DFT results

LaZnIn (P63/mmc) by r²SCAN => mass per unit volume 6.82 g/cm3, cohesion energy 3.16 eV/atom, electronic DOS g(E$_{F}$) 0.48 per eV per atom
CrMnO$_{4}$ (No. 65) by r2SCAN+U fit to orders => θ$_{CW}$ (fit to energies of magnetic configurations) 147 K
ZnNi3O6 (R3), transition: Curie by r2SCAN+U linear response, Monte Carlo => T$_{C}$ (linear response) 84 K
HfPbO$_{4}$ (No. 18) by r²SCAN => E$_{f}$ -2.35 eV/atom
K3NaS2 (P-4m2) by r²SCAN => atomic volume 31.4 Å³ per atom
GaAu (No. 221) by r²SCAN => mass per unit volume 12.68 g/cm3, cohesion energy 3.12 eV/atom, electronic DOS g(E$_{F}$) 0.42 per eV per atom
ordered Zr$_{2.5}$Ti$_{0.5}$Al (No. 139) by r²SCAN => magnetic moment per atom 0.00 μB/atom
Be$_{3}$Cu$_{2}$Se$_{4}$ (No. 5) by r²SCAN => mass per unit volume 5.02 g/cm3, cohesion energy 3.82 eV/atom
Pb$_{3}$Rb$_{2}$O$_{7}$ (No. 10) by HSE => theoretical bandgap 1.84 eV
KNbB$_{2}$O$_{6}$ (No. 148) by r2SCAN+rVV10 => signed distance to the hull of all other phases (positive above) 31 meV/atom
Hg$_{4}$OF$_{2}$ (No. 9) by r2SCAN+rVV10 => mass per unit volume 10.08 g/cm3, cohesion energy 1.98 eV/atom
Y$_{2}$CeAs$_{3}$ (No. 164) by r²SCAN (remark: the magnetic order is undecided) => magnetic moment per atom 0.15 μB/atom
PbNaRbTe$_{2}$ (No. 119) by HSEsol => atomic volume 38.8 Å³ per atom
Ni3MnFe2O8 (R-3m) by r2SCAN+U => mass per unit volume 5.48 g/cm3, signed distance to the hull of all other phases (positive above) 1 meV/atom
wolframite-type ReMnO$_{4}$ by r2SCAN+U (remark: the magnetic order is undecided) => maximum atomic magnetic moment μ$_{max}$ 4.15 μ_B, saturation magnetic polarisation J$_{s}$ 0.68 T, unsigned degree of spin polarisation at E$_{F}$ 100 %, E(lowest non-FM order) − E(FM) 1 meV per magnetic atom
Pt$_{2}$PdCo$_{2}$ (No. 107) by r²SCAN => magnetic moment per atom 1.04 μB/atom